First-principles data

| formula | case | functional | remark | thermodynamic transition level ε(+2/+1) relative to the valence band maximum of amorphous In2O3 [eV] |
|---|---|---|---|---|
| oxygen vacancy near the a-HfO2/a-In2O3 interface | z = 6.5 Å into a-In2O3 (z = 0 at interface 1), bonding neighbors: 4 In | DFT (r2SCAN) | one site in one model; one charge is only metastable; the glass itself may hold the carrier; a charge may be bound only by the small cell; a lower structure may be missing; the same calculation in HSE06 missed its lab check | 1.67 |